{"formula": "NbCo6Mo", "sg": "P4/mmm", "xc": "mBEEF", "density of states within about 0.2 eV of the Fermi level [states/eV per atom]": 0.749, "spin polarisation near the Fermi level [%]": -44.57, "largest spin moment on one atom [μB]": 1.677}